Q: What does DFT-PBEsol give for Mg₃ZnO₄ (R3̄m, #166) (uniaxially strained by +0.8% along [11̄00])?
A: The ΔE vs. the undeformed cell is 0.456 meV atom⁻¹ and the σ (uniaxial, tension positive) is 2.174 GPa.

Task: estimate the DFT-r2SCAN result for Cs3RbAuI2Cl (Pm).
Answer: maximum zone-centre vibrational frequency of the computational cell 105.4 cm⁻¹ and formation energy referenced to the P2/m phases of Rb₄AuI₂Cl and Cs₄AuI₂Cl 4.352 meV atom⁻¹

Task: estimate the DFT-PBEsol result for VPt3 (Pm-3m) (-1% uniaxial strain along [111]) (remark: without LO-TO splitting).
Answer: maximum zone-center phonon frequency (no LO-TO splitting) 193 cm⁻¹

Task: estimate the vdW-DF3-opt1 result for CdSe (P3221).
Answer: maximum zone-centre vibrational frequency of the computational cell 200.9 cm⁻¹

Task: estimate the OFR2 result for Mg₃Zn₂S₄Te (P1, #1).
Answer: directional harmonic mean hole mass ⟨1/mh*⟩⁻¹ 0.622 mₑ

Task: estimate the DFT-PBEsol result for GaAsTe₂ (R3̄m, #166).
Answer: C13 35.74 GPa, C33 71.39 GPa, C44 57.02 GPa, Poisson's ratio νH in the Hill approximation 0.215, longitudinal acoustic velocity (polycrystalline average) 3.795 km/s and S-wave velocity of the polycrystalline material 2.286 km/s

Q: What does SCAN give for Cu₂As (Fm3̄m, #225) (fixed Rh₂As cell)?
A: The average DOS within approximately ±0.2 eV of the Fermi level is 0.379 states/eV per atom and the average Fermi velocity is 8.263 10⁵ m/s.

Task: estimate the r2SCAN+D3(BJ)-ATM result for InGa2AlAs4 (Pmm2) (+0.8% biaxial strain in the (100) plane).
Answer: calculated band gap 0.92 eV

Q: What does DFT-PBEsol give for Zn3Al (P63/mmc)?
A: The V/N is 14.8 A^3/atom.

Q: What does r2SCAN+D3(BJ)-ATM+SOC give for Be3Zn3Te4Se2 (P1)?
A: The enthalpy of formation is -0.57 eV/atom.

Task: estimate the DFT (LDA) result for Sr₄CaO₅ (I4/m, #87).
Answer: V/N 15.7 A^3/atom

Task: estimate the PET-OMAD-S (machine-learned potential) result for Mo₂C (P3̄1m, #162).
Answer: V/N 12.2 A^3/atom